DFT results

protolytic elimination of HBr from W(CH3O)Br4 + CH3OH to form W(CH3O)2Br3 in the gas phase / PBE0-D3(BJ)//ωB97X-D3(BJ) (remark: the same calculation in ωB97M-V missed its lab check on transition metals' reaction enthalpies; strong spin-orbit coupling is left out) / H(products) − H(reactants) at 298 K: -22.9 kJ mol⁻¹